DFT results

Q: What does RPBE//r2SCAN+rVV10 give for the etch step (*O)3SiF + HF(g) + NH3(g) → (*O)2SiF2 + *OH + NH3(g) (HF breaking the Si-O back bond, with NH3 as the proton's relay) on α-cristobalite SiO2(101) with 4.9 NH2 per nm² (1.63 nm² cell) (remark: r2SCAN+rVV10 missed its lab check on barriers; a better way to the gas may need less; the surface is metastable, as it has a lower form)?
A: The effective barrier (largest energy rise from an earlier to a later state along the pathway, including desorption) is 1.19 eV.